Computed values

Task: estimate the HSE result for Ba3In2As2P2 (space group Cm) (+1.5% equibiaxial strain in (001), other strain components zero).
Answer: average nearest-neighbor distance 2.791 Å, shortest Ba nearest-neighbour distance 3.116 Å and distance from barium to the furthest atom in its first coordination sphere 3.822 Å

Task: estimate the r²SCAN result for Mg4Pt2PdIn (space group R-3m) (on the lattice of Mg4Pt2PdAg).
Answer: average nearest-neighbor distance 2.674 Å and average distance from the In site to its 8 nearest neighbors 2.826 Å

Task: estimate the GGA-PBEsol result for Na2LiFeH6 (space group P-3m1) (spiral order, spins rotating in 120° steps).
Answer: average nearest-neighbor distance 1.783 Å

Q: What does r²SCAN give for V2GaC (space group P63/mmc) (+2% equibiaxial strain in (0001), other strain components zero)?
A: The average nearest-neighbor distance is 2.204 Å, the shortest Ga nearest-neighbour distance is 2.725 Å and the distance from gallium to the furthest atom in its first coordination sphere is 2.976 Å.

Q: What does r²SCAN give for PdAuAl2 (space group P-3m1) (at the lattice parameters of PdAuIn2)?
A: The average nearest-neighbor distance is 2.710 Å and the average distance from the Al site to its 6 nearest neighbors is 2.813 Å.

Task: estimate the r²SCAN+D3(BJ) result for V5Se2 (space group I4/mmm) (sheared by +1.5% between the [100] and [001] axes).
Answer: average nearest-neighbor distance 2.535 Å, shortest Se nearest-neighbour distance 2.494 Å and distance from selenium to the furthest atom in its first coordination sphere 2.628 Å

Q: What does r²SCAN give for BaMg2Si2O7 (space group C2/c) (+4.5% equibiaxial strain in (001), other strain components zero)?
A: The average nearest-neighbor distance is 1.778 Å, the shortest Mg nearest-neighbour distance is 1.972 Å and the distance from magnesium to the furthest atom in its first coordination sphere is 2.976 Å.

Q: What does r²SCAN give for Ag3Ru4 (space group R-3m) (+2% biaxial strain in the (0001) plane, other dimensions held)?
A: The average nearest-neighbor distance is 2.653 Å, the shortest Ru nearest-neighbour distance is 2.542 Å and the distance from ruthenium to the furthest atom in its first coordination sphere is 2.947 Å.

Task: estimate the r²SCAN result for Zr8C4O (space group P-4m2) (+1.5% equibiaxial strain in (001), other strain components zero).
Answer: average nearest-neighbor distance 2.281 Å, shortest C nearest-neighbour distance 2.203 Å and distance from carbon to the furthest atom in its first coordination sphere 2.358 Å

Q: What does r²SCAN+D3(BJ) give for Ge4SSe6Te (space group P3m1) (on the lattice of Pt4SSe6Te)?
A: The average nearest-neighbor distance is 2.593 Å and the average distance from the Ge site to its 6 nearest neighbors is 2.602 Å.

Q: What does HSE06+D3 give for C10H10O4Se2 (space group P-1) (at the lattice parameters of C10H10O4S2)?
A: The average nearest-neighbor distance is 1.184 Å and the average distance from the Se site to its 2 nearest neighbors is 1.911 Å.

Task: estimate the r²SCAN result for Al2B2N3As (space group R3m) (at the lattice parameters of Ga2B2N3As).
Answer: average nearest-neighbor distance 1.735 Å and average Al-site bond length (first coordination sphere) 1.912 Å